First-principles data

amorphous Ga-Zn oxide (Ga:Zn = 2:1), O atom (bonded to 2 Ga and 1 Zn; 2.63 Å from the defect) at an O vacancy with one H 2.5 Å away (charge -1; as H on metal; the missing O was bonded to 2 Ga and 2 Zn; the metals nearest to the vacant site are Zn at 1.6 Å, Ga at 2.1 Å, Ga at 2.2 Å, Zn at 2.4 Å and Ga at 3.6 Å)
functional: DFT (r2SCAN)
remark: such values missed their lab check; a learned potential made the glass; metals trap two of the electrons
¹⁷O C_Q: 4.58 MHz
quadrupole asymmetry parameter η: 0.08

a-In-Zn-O (cation ratio In:Zn = 5:1), O atom (bonded to 3 In at 2.10 to 2.23 Å), pristine, quenched model 5
functional: LAK on r2SCAN geometries
remark: such values missed their lab check; a learned potential made the glass
¹⁷O C_Q: 4.74 MHz

a-Ga-Zn-O (cation ratio Ga:Zn = 5:1), O atom (bonded to 3 Ga; 3.21 Å from the defect) at an O vacancy with one H 2.2 Å away (charge -1; as H on metal; the missing O was bonded to 2 Ga and 1 Zn; the metals nearest to the vacant site are Ga at 1.4 Å, Ga at 1.6 Å, Zn at 2.4 Å, Ga at 2.7 Å and Zn at 3.1 Å)
functional: HSE06 on r2SCAN geometries
remark: such values missed their lab check; a learned potential made the glass; metals trap two of the electrons
¹⁷O C_Q: 5.27 MHz

amorphous Ga-Zn oxide (Ga:Zn = 1:1), O atom (bonded to 1 Ga and 2 Zn; 3.28 Å from the defect) at interstitial H (charge -1; as a hydroxyl; nearest metals Zn at 2.5 Å, Ga at 2.5 Å, Zn at 2.5 Å, Ga at 2.6 Å and Ga at 3.0 Å)
functional: LAK on r2SCAN geometries
remark: such values missed their lab check; a learned potential made the glass; metals trap two of the electrons; includes a lasting rearrangement of the glass
¹⁷O C_Q: 4.69 MHz